First-principles data

Ge5Te6 (C2/m) by r2SCAN+rVV10 -> formation energy per atom 0.0 eV atom⁻¹
Rb2Fe4O7 (P-31m) by r2SCAN+U -> formation energy per atom -1.7 eV atom⁻¹
Na2AsS3 (C2/m) by r2SCAN -> formation energy per atom -0.8 eV atom⁻¹
orthorhombic RaGdCuSe₃ (No. 63) by r2SCAN+rVV10 -> formation energy per atom -1.8 eV atom⁻¹
monoclinic Li₄CuO₃ (No. 9) by r2SCAN -> formation energy per atom -1.6 eV atom⁻¹
orthorhombic Ba₄PdCu₃ (No. 25) by r2SCAN -> formation energy per atom -0.1 eV atom⁻¹
monoclinic Pd₈ZnAs₂ (No. 8) by r2SCAN -> formation energy per atom -0.4 eV atom⁻¹
triclinic Tl₃SiTe₃ (No. 2) by r2SCAN+rVV10 -> formation energy per atom -0.3 eV atom⁻¹
rhombohedral KScSe₂ (No. 166) by r2SCAN+rVV10 -> formation energy per atom -1.9 eV atom⁻¹
tetragonal IrZnBi (No. 139) by r2SCAN -> formation energy per atom 0.0 eV atom⁻¹
monoclinic C₄H₁₄Cl₂N₂O (No. 15) by r2SCAN+rVV10 -> formation energy per atom -0.5 eV atom⁻¹
monoclinic Sr₂Al₂SiO₇ (No. 4) by r2SCAN -> formation energy per atom -3.3 eV atom⁻¹ [measured: Sr2Al2SiO7 (P-421m): formation enthalpy -941.83 kcal/mol (298 K)]
orthorhombic LiBr·H₂O (No. 51) by r2SCAN+rVV10 -> formation energy per atom -1.4 eV atom⁻¹ [measured: LiBr(H2O) (phase not stated): formation enthalpy -662.3 kJ/mol (298.15 K)]
tetragonal BaFeAm₂S₅ (No. 140) by r2SCAN -> formation energy per atom -1.8 eV atom⁻¹
RbNpVBr6 (P-31c) by r2SCAN+U -> formation energy per atom -1.7 eV atom⁻¹
orthorhombic VNi (No. 51) by r2SCAN -> formation energy per atom -0.2 eV atom⁻¹